NiPt₃Si₈ (nickel platinum silicide) (space group Pm3̄m, No. 221), (110) biaxial strain, ε = -1.2% / AM05 / N(E) within ~0.4 eV of EF: 0.310 states/eV per atom / mean in-plane stress σ∥ (positive = tensile): -1.462 GPa
Ta2Sn2S7Se (space group P3m1) / r2SCAN+D3(BJ)-ATM+SOC / N(E) within ~0.4 eV of EF: 0.308 states/eV per atom
ZrW₂MoSe₃S₅ (space group Pm, No. 6), +1% [100] uniaxial strain, lateral dimensions fixed / r2SCAN+D3(BJ) / N(E) within ~0.4 eV of EF: 0.250 states/eV per atom / strain energy per atom: 1.090 meV per atom / axial stress under uniaxial loading (tensile positive): 1.890 GPa
SnSi₂ (tin silicide) (space group Pmna, No. 53), +3% [010] uniaxial strain, lateral dimensions fixed / OFR2 / N(E) within ~0.4 eV of EF: 0.148 states/eV per atom
Sr2LuInTe4 (space group Imma), C2/m order with 62% unlike pairs / AM05 / N(E) within ~0.4 eV of EF: 0.195 states/eV per atom
La-Mn-Al compound LaMnAl₆ (space group P4/mmm, No. 123), spin-polarized, FM / GGA-PBEsol / N(E) within ~0.4 eV of EF: 0.533 states/eV per atom / degree of spin polarisation around EF: -38.76 % / maximum local spin moment: 2.320 μB
Sn₂Cr₃S₈ (tin chromium sulfide) (space group C2/m, No. 12) / r²SCAN / N(E) within ~0.4 eV of EF: 0.207 states/eV per atom / degree of spin polarisation around EF: -7.79 % / maximum local spin moment: 2.884 μB
Ni₅Si (nickel silicide) (space group Cmmm, No. 65), spin-polarized, FM / PBEsol+SOC / N(E) within ~0.4 eV of EF: 1.183 states/eV per atom / maximum local spin moment: 0.114 μB / magnitude of the largest atomic orbital magnetic moment: 0.009 μB
MnNi5Al (space group P4/mmm) / rev-vdW-DF2 (remark: not the ground state) / N(E) within ~0.4 eV of EF: 1.040 states/eV per atom / maximum local spin moment: 2.650 μB
Rh-Ru-Al compound Rh₅RuAl₆ (space group Cmmm, No. 65) / LDA / N(E) within ~0.4 eV of EF: 0.174 states/eV per atom
NbMo₃Se₆Te₂ (space group P3m1, No. 156), (0001) biaxial strain, ε = -1.6% / v2-sregTM (remark: doubtful: the average over energy may be far from the value at the Fermi level itself, and can even change the other way) / N(E) within ~0.4 eV of EF: 0.297 states/eV per atom
ordered SrZn₂Sn₀.₂₅Ge₀.₂₅Si₁.₅ (space group I4̄2m, No. 121), under 5 GPa / GGA-PBEsol / N(E) within ~0.4 eV of EF: 0.171 states/eV per atom
Sn₂Si₄C₃Ge₃ (space group Pmm2, No. 25), (010) biaxial strain, ε = -1% / LDA / N(E) within ~0.4 eV of EF: 0.068 states/eV per atom
Fe₄Co₃PdB₄ (iron cobalt palladium boride) (space group Amm2, No. 38) / BEEF-vdW / N(E) within ~0.4 eV of EF: 0.844 states/eV per atom / degree of spin polarisation around EF: -37.03 % / maximum local spin moment: 1.996 μB
Na₂ScRuO₆ (sodium scandium ruthenium oxide) (space group I4/mmm, No. 139) / OFR2 / N(E) within ~0.4 eV of EF: 0.384 states/eV per atom
V-Co compound VCo₃ (space group P6₃/mmc, No. 194), (101̄0) biaxial strain, ε = -2% / r²SCAN / N(E) within ~0.4 eV of EF: 0.789 states/eV per atom / strain energy per atom: 15.74 meV per atom / mean in-plane stress σ∥ (positive = tensile): -12.46 GPa
Au-In compound Au₆In₅ (space group C2/m, No. 12), -4.5% [100] uniaxial strain, lateral dimensions fixed / TM (remark: doubtful: it relaxed to a cell whose proportions differ from the given one's by over 8%) / N(E) within ~0.4 eV of EF: 0.306 states/eV per atom / strain energy per atom: 24.74 meV per atom / axial stress under uniaxial loading (tensile positive): -9.539 GPa
ZrCo₆Si₆ (zirconium cobalt silicide) (space group P6/mmm, No. 191), +2.25% shear deformation between [11̄00] and [0001] / PBEsol+SOC / N(E) within ~0.4 eV of EF: 0.645 states/eV per atom
ZrNb2MoS8 (space group P3m1) / GFN1-xTB (tight binding) (remark: doubtful: it relaxed to a cell whose proportions differ from the given one's by over 8%) / N(E) within ~0.4 eV of EF: 0.648 states/eV per atom
Y8CoAg2 (space group C2/m), +0.75% uniaxial strain along [001] / r²SCAN / N(E) within ~0.4 eV of EF: 0.870 states/eV per atom / strain energy per atom: 0.261 meV per atom / axial stress under uniaxial loading (tensile positive): 0.434 GPa
In₄HgTe₃ (indium mercury telluride) (space group P2/c, No. 13) / LDA / N(E) within ~0.4 eV of EF: 0.367 states/eV per atom
SrRh₂Si₂ (strontium rhodium silicide) (space group I4/mmm, No. 139) / r²SCAN / N(E) within ~0.4 eV of EF: 0.315 states/eV per atom / modulus of rigidity (Hill average): 71.54 GPa / Hill-averaged Young's modulus: 170.4 GPa / elastic stiffness constant C11: 236.4 GPa / elastic stiffness constant C12: 97.79 GPa / elastic stiffness constant C13: 51.27 GPa
Au-Cu-In compound Au₇Cu₂In₂ (space group C2/m, No. 12) / LDA / N(E) within ~0.4 eV of EF: 0.265 states/eV per atom
Pb₃Ag₂Zn₂P₄ (lead silver zinc phosphide) (space group P3̄m1, No. 164) / BLYP / N(E) within ~0.4 eV of EF: 0.166 states/eV per atom
WS₃ (tungsten sulfide) (space group P1̄, No. 2) / HSE06+D3(BJ) / N(E) within ~0.4 eV of EF: 0.117 states/eV per atom
AgAlTe₂ (silver aluminum telluride) (space group Amm2, No. 38) / GGA-PBEsol / N(E) within ~0.4 eV of EF: 0.187 states/eV per atom
In-Pb compound In₇Pb₅ (space group Pmm2, No. 25) / SOGGA11 / N(E) within ~0.4 eV of EF: 0.483 states/eV per atom
U-Co compound UCo₃ (space group R3̄m, No. 166), (0001) biaxial strain, ε = +3% / r2SCAN-L / N(E) within ~0.4 eV of EF: 1.706 states/eV per atom
In₂Pb₃S₃Te₃ (space group R3m, No. 160) / LDA / N(E) within ~0.4 eV of EF: 0.288 states/eV per atom
NbSe₂ (niobium selenide) (space group P6₃/mmc, No. 194) / r2SCAN+D3(BJ) / N(E) within ~0.4 eV of EF: 0.606 states/eV per atom
YSc₃Sb₃Te (space group Immm, No. 71), Immm configuration, 42% heteroatomic pairs / r²SCAN / N(E) within ~0.4 eV of EF: 0.342 states/eV per atom / E − E(Amm2 ordering): -0.050 meV per atom
Cr-Cu compound CrCu₂ (space group I4/mmm, No. 139), in the unit cell of CrAu₂ / r²SCAN / N(E) within ~0.4 eV of EF: 0.393 states/eV per atom / maximum local spin moment: 3.843 μB